Simulation summary

PBEsol gives molybdenum at the symmetric [-111] tilt boundary Σ7 (321) of fcc rhodium (1.23 solute atoms per nm²) (remark: the same calculation in r2SCAN missed its lab check; the solute's site lies off the boundary plane) an E_seg at the most stable site (reference: most stable site in bulk Rh, negative = bound) of -0.02 eV.